Simulation summary

Formula & Symmetry & System & Method & Remark & Calculated band gap [eV] & measured \\
\hline
Sr2Zn3O5 & Immm & (010) surface, 6.3 Å film & vdW-DF3-opt1 & - & 1.14 & - \\
VCr(1 1 0) & #74 & film thickness 4.7 Å & DFT (PBEsol) & - & 0.00 & - \\
Sc4AsTe3 & I4/mmm & (100) surface, 5.7 Å film & HSE06 hybrid DFT & - & 0.00 & - \\
MgTaPt₂ & - & (110)-oriented film, ≈12 Å thick, Mg → In substitution at the outermost Mg sites & DFT-LDA & - & 0.00 & - \\
zinc-blende ZnTe(1 1 0) & - & film thickness 8.6 Å & DFT-LDA & - & 1.99 & bulk ZnTe (cubic, F-43m): band gap = 2.26 eV (300 K) \\
CuGa₂AsSe₂(0 1 0) & #36 & film thickness 10.3 Å & DFT (PBEsol) & - & 0.85 & - \\
Cs₂SeCl₆(1 1 0) & #225 & film thickness 3.6 Å & MS0 & - & 3.41 & - \\
Ta₄Ir₅Zn(1 0 1) & #123 & film thickness 11.4 Å & optPBE-vdW & - & 0.00 & - \\
Ag₁₃In₂ & #2 & - & HSE06 hybrid DFT & - & 0.00 & - \\
Ca₂PdPt₅Al₄ & #65 & - & DFT (PBEsol) & - & 0.00 & - \\
ordered Sr₀.₂₅Ca₀.₇₅Se & #221 & - & DFT (PBEsol) & - & 1.91 & - \\
Ti₂PtS₄Se₂ & #8 & - & HSE06+D3 & - & 1.01 & - \\
half-Heusler YbPdBi & - & - & HSE03 & - & 0.00 & - \\
hcp Ni(112̄0) & #194 & film thickness 3.7 Å & DFT-LDA & - & 0.00 & bulk Ni (Fm-3m): band gap = 0 eV (a metal, no gap) \\
hexagonal LaH₃O₃(0001) & #176 & film thickness 9.5 Å & GW (G0W0 from PBEsol) & doubtful & 6.27 & - \\
NbAu₂(101̄0) & #191 & film thickness 16.0 Å & TASK & - & 0.00 & - \\